Calculated properties

crystal	symmetry	theory	remark	result
YTlSn	No. 141	r²SCAN+rVV10, from the Fermi surface	-	mean free-carrier plasma frequency ωpl 4.03 eV
Pm2Mg3Hg3	No. 160	DFT (r2SCAN)	4f moments left out	magnetic moment 0.00 μ_B/atom